DFT results

[HSE06 ΔSCF on r2SCAN geometries] amorphous InGaZnO4 with a low mass density of 5.24 g cm⁻³, Ga atom (neighbours O at 1.80, 1.82 and 1.84 Å; H at 1.70 Å; nearest metal Ga at 3.11 Å; 1.7 Å from the defect) at an O vacancy holding one H (charge +1; as H on metal; the missing O was bonded to 2 Ga and 2 Zn; nearest metals Ga at 1.8 Å, Ga at 1.9 Å, Zn at 2.6 Å, Zn at 3.3 Å and Zn at 3.6 Å) (remark: not checked against measurements; a learned potential made the glass; without the cell's charged background, about 0.2 eV higher per unit of positive charge): Ga 2p binding energy relative to the average for gallium in the defect-free film = 0.35 eV